{"formula": "(2×2) phase of fcc-site O on Ir(111) at 1/4 ML coverage", "case": "surface O atom (bonded to Ir, and to C of the adsorbate; 0.8 Å above the adsorbate-free surface's top heavy atom) beside intact adsorbed aniline, surface coverage 0.98 nm⁻²", "xc": "PBEsol ΔSCF on r²SCAN+rVV10 geometries", "remark": "its lab check passed, but had no case like this; a bond of the surface opens", "E_B(O 1s) (E_F = 0, calibrated to one experimental line) [eV]": 529.93}
{"formula": "OH-terminated m-ZrO₂(1̄11) (4.5 bridging OH nm⁻²)", "case": "Mo atom (bonded to 2 O and 2 Cl, and to 2 O of the surface) of intact adsorbed MoO2Cl2, surface coverage 0.75 nm⁻²", "xc": "r²SCAN on r²SCAN+rVV10 geometries", "remark": "a bond of the surface opens; less sure, as electrons probably drifted into a level that the hole pulls down", "Bader charge on Mo in the core-hole state, including the charge of the hole [e]": 2.29, "extra electrons in the adsorbate's Bader volumes with the core hole relative to the ground state (overestimate of charge transfer)": 0.49}
{"formula": "fluorinated m-HfO₂(1̄11) with 18.3 F/nm²", "case": "reaction Hf(hfac)2* + F* + Hhfac(g) → Hf(hfac)3* + HF(g) at a top Hf atom (originally bonded to already come out onto the surface, 6.3 Å from its site, and has 6 F), with surface reconstruction, 1.31 nm² surface cell", "xc": "HSE06-D3(BJ)//r²SCAN+rVV10", "remark": "not checked against measurements; crowded by its periodic images; the surface has many rebuilt forms, and lower ones may exist; the surface is metastable, as it has a lower form", "ΔE_rxn for the ligand-uptake step [eV]": 0.69}
{"formula": "MoO₂Cl₂* → MoO₂Cl* + Cl* on Mo(321)", "xc": "r²SCAN+rVV10//rev-vdW-DF2", "remark": "this method puts whole depositions too far uphill", "reaction energy E_rxn, non-interacting separate adsorbates [eV]": -0.67}
{"formula": "tin-doped Hf₀.₅Zr₀.₅O₂ in the polar Pca2_1 phase, Sn on 12.5% of cation sites", "case": "fully relaxed Hf₁₄Zr₁₄Sn₄O₆₄ supercell, one special quasi-random structure", "xc": "r²SCAN+rVV10", "effective coordination of O atoms": 3.4, "mean bond distance of O to its bonded neighbours [angstrom]": 2.133}
{"formula": "O vacancy near the interface of a HfO₂ and SiO₂ bilayer on Si(110), HfO₂ outermost", "case": "in HfO₂ (amorphous), distance 1.5 Å to the first SiO₂–HfO₂ boundary, interface 2, site with 3-fold hafnium coordination", "xc": "HSE06", "remark": "one site in one model", "total spin magnetization in charge state +1 [μB]": 1, "d(Hf–Hf), shortest across the vacancy in the +1 charge state [angstrom]": 3.21, "highest Hirshfeld atomic spin density, on Hf, q = +1 [μB]": 0.32}
{"formula": "2-cation-layer free-standing (2̄01) slab of C2/m θ-Al₂O₃", "case": "pristine surface, indexed using lattice parameters 11.8, 2.9 and 5.6 Å", "xc": "r²SCAN+rVV10", "remark": "not checked against measurements; the film left that phase as it relaxed, and what it became depends on the search", "average bond length of 2-fold coordinated O at the surface with the higher vacuum level [angstrom]": 1.67, "mean Bader charge q_B of oxygen with 2 cation neighbours at the face where the vacuum level is higher [e]": -1.62, "average bond length of 3-fold coordinated O at the surface with the higher vacuum level [angstrom]": 1.79, "mean Bader charge q_B of oxygen with 3 cation neighbours at the face where the vacuum level is higher [e]": -1.68, "average bond length of 4-fold coordinated O at the surface with the higher vacuum level [angstrom]": 1.92, "mean Bader charge q_B of oxygen with 4 cation neighbours at the face where the vacuum level is higher [e]": -1.70}
{"formula": "gas-phase dissociation SiF2(NHMe) → SiF2 + NHMe", "xc": "ωB97M-V//ωB97X-D3(BJ)", "remark": "not checked against measurements", "bond dissociation energy D_0 [eV]": 2.09}